Simulation summary

K2O5S2 (space group P2_1/m) by r2SCAN shifted to the HSE06 gap => n∞ 1.63, electronic contribution to the dielectric constant 2.66, index of refraction at 589 nm 1.66, birefringence Δn at long wavelengths 0.143, optical birefringence at 589 nm 0.176, Abbe coefficient 32
BePd2 (space group I4/mmm) by DFT-r2SCAN => Pd-site Vzz 1.20 ×10²¹ V/m², palladium electric field gradient (EFG) asymmetry parameter 0.00, absolute value of eQV_zz/h at the palladium nucleus 19.1 MHz, maximum palladium nuclear quadrupole resonance (NQR) frequency 5.72 MHz, Be-site Vzz -0.05 ×10²¹ V/m², beryllium electric field gradient (EFG) asymmetry parameter 0.00
HfCoNiSn (space group F-43m) by DFT-r2SCAN => normalized volume derivative of the magnetic moment, (V/M)(dM/dV) 1.14, bulk modulus B 159 GPa
Y5Mg16Cu5 (space group Cmcm) by DFT-r2SCAN => N_4d(EF) of Y in states/(eV·Y atom) 1.13, N_3d(EF) of Cu in states/(eV·Cu atom) 0.072